DFT results

Calculations on arsenic incorporated on the phosphorus sublattice in CoFeP₂Pd₂ (P4̄m2) (1 of 8 replaced) with HSE12s yield an electronic density of states near the Fermi level (within about 0.4 eV) of 0.336 states/eV per atom.

Calculations on Mg2RuCoSb2 (C2/c) with HSE06 hybrid DFT (remark: doubtful: the cells may be in different spin or electronic states, so their differences needn't come from the stated change) yield a largest atomic spin magnetic moment of 1.181 μ_B.

With PET-OMAD-S (machine-learned potential), we obtain for the Cd₂STe₄Zn₃ (112̄0) surface (R3m) (6.5 Å thick) a surface energy γ of 0.23 J/m².

Calculations on Co₆Ge₄SiSn (P6/mmm) with r2SCAN meta-GGA (remark: doubtful) yield an electronic density of states near the Fermi level (within about 0.4 eV) of 0.432 states/eV per atom.

Calculations on Co₂NiPd₂ (I4mm) with EAM (force field) yield an elastic stiffness c44 of 87.39 GPa, a Hill-averaged Poisson ratio of 0.356, an isotropic aggregate VP of 4.917 km/s, a polycrystalline transverse sound velocity of 2.322 km/s and a θD from elastic constants of 333.4 K.

Calculations on Pt4PdCu4 (I4/mmm) with DFT (PBEsol) yield a ΔEf of -0.08 eV/atom.

With r2SCAN meta-GGA, we obtain for Mo₂NbTa (P4/mmm) an a-axis length of 3.216 Å, a unit-cell parameter c of 6.436 Å, a theoretical density of 11.62 g cm⁻³, a mean nearest-neighbour distance of 2.785 Å and a minimum nearest-neighbour distance of 2.785 Å.

With HSE06 hybrid DFT, we obtain for Cl₆K₂SbTl (R3) a calculated largest Eg near the Fermi energy of 3.365 eV and a calculated E_gap (HOMO-LUMO) of 3.365 eV.

Calculations on the AlBiO₃ (001) surface (Pcca) (19.6 Å thick) with r2SCAN+D4 yield a valence band maximum below the vacuum level of 5.88 eV.

With r2SCAN meta-GGA, we obtain for a neutral silver vacancy in AgIn₂Nb (P4/mmm) (32-atom supercell, elemental reference states) a defect formation enthalpy ΔHf of 0.69 eV.

With DFT (PBEsol), we obtain for manganese incorporated on the iron sublattice in Co₇Fe (Fm3̄m) (1 of 4 replaced) an a-axis length of 6.957 Å, an average nearest-neighbor distance at the 12-coordinate dopant site of 2.465 Å and a change in average atomic volume of -0.097 %.

Calculations on AgCu₂Pt (I4/mmm) with EAM (force field) (remark: doubtful: it relaxed to a cell whose proportions differ from the given one's by over 8%; without LO-TO splitting) yield a top zone-centre optical mode of 238 1/cm.

Calculations on Au substituting for Ti in ramsdellite TiO2 (Pnma) (1 in 8) with r2SCAN meta-GGA yield a total spin moment ms of the cell of 1 μ_B and a largest atomic spin magnetic moment of 0.372 μ_B.

With rVV10, we obtain for tantalum incorporated on the antimony sublattice (5-fold site) in stibnite S₃Sb₂ (Pnma) (1 of 16 replaced) (remark: doubtful) a substitution energy E_sub of -0.13 eV.

With r2SCAN meta-GGA, we obtain for Sc5Co2In4 (Pbam) an atomic volume of 19.6 Å³ per atom.

Calculations on the Cl₂I₄Rb₂Tc (110) surface (C2/m) (6.1 Å thick) with HSE06 hybrid DFT (remark: doubtful: the run may have ended in a false, metastable or unconverged electronic or spin state) yield an electron work function of 5.69 eV.

With HSE06 hybrid DFT, we obtain for a neutral tungsten vacancy (6-fold site) in AlC₂Nb₂W (P3m1) (48-atom supercell, elemental reference states) (remark: doubtful: it includes the strain energy of another functional's geometry) a defect formation enthalpy ΔHf of 1.78 eV.

Calculations on Cu₄NiRu (P4/mmm) with PET-OMat-S (machine-learned potential) yield an atomic volume of 12.0 Å³ per atom.

With rVV10, we obtain for a neutral H vacancy (site 2 of 3) in CoC6N6H8O2 (C2/m) (46-atom cell) (remark: doubtful) a calculated largest Eg near the Fermi energy of 1.185 eV.

With SevenNet-0+D3(BJ) (machine-learned potential), we obtain for neutral oxygen at an interstitial site in InN₄Sc₂Y (Cmmm) (32-atom supercell, elemental reference states) a defect formation enthalpy ΔHf of 0.39 eV.

With HSE06 hybrid DFT, we obtain for the (010) surface of TaPt2Se3Te3 (Cm) (7.7 Å film) a calculated min. direct gap of 0.459 eV.

With PET-MAD-S 1.6 (machine-learned potential), we obtain for SeTe₃Zn₄ (P3m1) an elastic stiffness c44 of 21.41 GPa and a Hill-averaged Poisson ratio of 0.282.

With r2SCAN meta-GGA, we obtain for Mg₂O₂S₃Zn₃ (P1) a CBM effective mass of 0.24 m_0.

Calculations on the (101) surface of Nb2Cu (I4/mcm) (9.5 Å film) with v2-sregTM yield an electron work function of 4.23 eV.

Calculations on MnPd₅ (C2/m) with BLYP (remark: not the ground state) yield an electronic density of states near the Fermi level (within about 0.4 eV) of 1.181 states/eV per atom, a DOS spin polarization near EF of 15.57 % and a largest atomic spin magnetic moment of 3.901 μ_B.

With r2SCAN meta-GGA, we obtain for zirconium incorporated on the zinc sublattice in wurtzite SeZn (P6₃mc) (1 of 24 replaced) a substitution energy E_sub of 1.00 eV.

Calculations on Al₂Ge₃NiRu₄ (Cm) with HSE06 hybrid DFT yield an electronic density of states near the Fermi level (within about 0.4 eV) of 0.256 states/eV per atom and an energy of mixing ΔE_mix (reference states: Ru₄NiGe₅ and Ru₄NiAl₅, both in space group C2/m) of -65.00 meV atom⁻¹.

Calculations on calcium incorporated on the magnesium sublattice in MgRhZnZr (F4̄3m) (1 of 8 replaced) with PET-OMat-S (machine-learned potential) yield a substitution energy E_sub of 0.83 eV.

With SOGGA, we obtain for a neutral osmium vacancy in F₄O₂OsRb₂ (C2/m) (36-atom supercell, elemental reference states) (remark: doubtful: it includes the strain energy of another functional's geometry) a defect formation enthalpy ΔHf of 6.18 eV.

With LDA (VWN), we obtain for B₂V₃ (P4/mbm) an electronic density of states near the Fermi level (within about 0.4 eV) of 0.406 states/eV per atom.

Calculations on the Al₅Co₂Hf (100) surface (I4/mmm) (5.9 Å thick) with r2SCAN meta-GGA yield an electron work function of 4.48 eV.

With DFT-LDA, we obtain for a neutral indium vacancy (next to 2 As and 2 Sb) in As₂In₄PSb (P1) (32-atom supercell, elemental reference states) (remark: doubtful: it includes the strain energy of another functional's geometry) a defect formation enthalpy ΔHf of 2.65 eV.